DFT results

Calculations on Ag substituting for In in Mg7In [C2/m] (1 in 4) with PET-OMat-S (machine-learned potential) yield a substitution energy of 0.00 eV.
Calculations on Sn on the Pb site (Sn_Pb) (site 1 of 2) in SrCaPb2Te4 [P2/m] (1-in-8 replacement) with r2SCAN+rVV10 yield a substitution energy of 0.58 eV.